First-principles data

- Ca2LaNi in Amm2, #38: DFT-r2SCAN perceptual lightness L* 79, CIELAB a* -1, b* coordinate in CIELAB colour space 5, CIELAB chroma C* 5